Computed values

Formula; Space group; Case; Method; Remark; Calculated VBM–CBM gap [eV]
In2SSeTe; Cm, #8; -; hybrid DFT (HSE06); -; 1.23
ZnAu2GeS4; I-4, #82; -; DFT (r2SCAN); -; 0.31
KPt2As2; I4/mmm; -; r2SCAN+rVV10; -; 0.00
ordered GaAl0.5In0.5NAs; Pm, #6; -; hybrid DFT (HSE06); -; 0.00
scheelite-type lutetium orthoarsenate; -; on the lattice of LuVO4; HSE12s; -; 6.26
Ga2Ir2Gd; I4/mmm, #139; +2% uniaxial strain along [001], other dimensions held; DFT (r2SCAN); -; 0.00
CaRu2S4O2; C2; -; HSE12; -; 0.00
ordered In0.5Al0.5P0.5As0.5; P3m1, #156; -; hybrid DFT (HSE06); -; 2.03
CdPd2Ti; P4/mmm, #123; -; hybrid DFT (HSE06); -; 0.00
Ag3TaSSe3; R3m; -; DD-RSH-CAM; -; 3.26
Ta3C2P; P6_3/mmc, #194; on the lattice of Zr3C2P; hybrid DFT (HSE06); -; 0.00
ordered ZnSe0.5S0.5; P-4m2, #115; 3 + 3 superlattice; hybrid DFT (HSE06); -; 2.74
AgPtY2; Fm-3m, #225; -; hybrid DFT (HSE06); -; 0.00
ordered In0.5Al1.5BAs3; P3m1, #156; on the lattice of InAl3B2P6; r2SCAN+D4; -; 0.00
VMn2O4; C2/m, #12; -; DFT (r2SCAN); not the ground state; 0.33
Nb2Ta; Cmmm, #65; -; MS1; -; 0.00